First-principles data

NaHg (Cmcm)
functional: r2SCAN
average partial charge on sodium by Bader partitioning: 0.78 e
average partial charge on mercury by Bader partitioning: -0.78 e

monoclinic BaAlF₅ (barium pentafluoroaluminate) (C2/c)
functional: r2SCAN
average partial charge on barium by Bader partitioning: 1.76 e
average partial charge on aluminum by Bader partitioning: 2.64 e
average partial charge on fluorine by Bader partitioning: -0.88 e